First-principles data

[detailed balance with unit sticking on r2SCAN+rVV10//rev-vdW-DF2] AlH(CH3)2 adsorbed on Al-terminated Ni2Al3(10-11) (remark: the same calculation in rev-vdW-DF2 missed its lab check on binding energies): log10 of the desorption rate constant in s⁻¹ (200 °C) = -2.9, log10 of the desorption rate constant in s⁻¹ (300 °C) = 0.6, log10 of the desorption rate constant in s⁻¹ (400 °C) = 2.9
[PBEsol] iridium [Fm-3m, no. 225], atomic hydrogen adsorbed on the (111) surface, H* on the fcc site in the middle of the terrace (CN = 3 to terrace Ir), one adsorbate per 8.1 Å step length, non-reconstructed (332) vicinal slab, 12.5 Å terraces, close-packed B-step with a triangular microfacet (remark: converged only to about 0.04 eV): change in the work function from the clean surface's = -0.03 eV
[RPBE//r2SCAN+rVV10] Si(100)-(2×1), with one F on each dimer atom, etch step (*Si)CF3 + F(g) → *Si• + CF4(g) (F• breaking the last C-Si back bond, from the C side; once the site has reacted with 2 F2; C in place of the reacting Si atom), 1.18 nm² cell (remark: not checked against measurements): adsorption energy before reaction (negative if bound) = -0.28 eV, reaction energy (from the separated reactants to the separated products) = -3.95 eV
[r2SCAN+rVV10] Q³ α-cristobalite SiO2(101) surface (4.9 SiOH nm⁻²), band of the Si-O stretch of O bonded to Hf and Si (mixed with the antisymmetric Hf-O stretch of O bonded to Hf and Si; the lower in wavenumber of 2 such; one mode per cell) at the reacting site after the step Hf-O-H* + SiMe3(NMe2) → Hf-O-SiMe3* + HNMe2 (earlier: HfCl4 binds at O-H and loses Cl as HCl, then H2O replaces the grafted group's Cl with OH, releasing HCl (three times)), lateral cell size 1.6 nm² (remark: the product may have lower forms): mean length of the stretching bonds = 1.653 Å, Cartesian force constant between the bond's two atoms (along the bond) = 21.1 eV/Å², share of the named motion in the band = 63 %